Computed values

Cs₃SbS₃ (P2₁3) by HSE → calculated band gap 3.53 eV
Co2Al (P-3m1), (01-12) surface by r²SCAN → surface energy 2.22 J/m²
MgHgSe₂ (Pmn2₁) by DD-r2SCANH with spin-orbit coupling → excess of the least direct gap over the band gap by DD-r2SCANH 0.00 eV
sulvanite Cu₃TaS₄ by r2SCAN with independent particles and HSE06's gap → Abbe number 12.0, spread of the onset of absorption between polarisations 0.00 eV, electronic permittivity by independent particles 5.79
MgZnTeSe (R3m) by HSE → calculated least direct gap 2.54 eV
Ag2Ga2Se3S (C2) by r2SCANh → formation energy -0.61 eV per atom
Al₄Sb₃P (I4̄2m), temperature: 300 by Boltzmann equation in PET-MAD, on a structure that the potential relaxed and DFT didn't → mean lattice thermal conductivity at 300 K by the Boltzmann equation in a learned potential 29.08 W/(m K), lattice thermal conductivity in its best direction at 300 K by the Boltzmann equation in a learned potential 29.99 W/(m K), lattice thermal conductivity in its worst direction at 300 K by the Boltzmann equation in a learned potential 27.27 W/(m K), ratio of the best direction's lattice thermal conductivity to the worst's at 300 K by the Boltzmann equation in a learned potential 1.10, mean lattice thermal conductivity with one isotope of each element at 300 K by the Boltzmann equation in a learned potential 29.75 W/(m K), mean width of the phonons, as a share of their frequency, at 300 K by the Boltzmann equation in a learned potential 0.50 %
1T-WS₂ (P3̄m1) by r2SCAN, intrinsic part, bands filled at 300 K → spin Hall conductivity in r2SCAN with the spin along its own flow 239 ħ/e S/cm, spin Hall conductivity in r2SCAN -205 ħ/e S/cm
(331) Cu₂HfIn surface (Fm3̄m) by r²SCAN → work function 4.63 eV
SrCaAl₂Si₂N₆ (P1) by rev-vdW-DF2 → formation energy -1.43 eV per atom
CaBi₄O₉ (P2/c) by HSE → magnetic moment 0.00 μB per atom
Bi3TaO8 (Pc) by r2SCAN+rVV10 → volume 14.0 Å³ per atom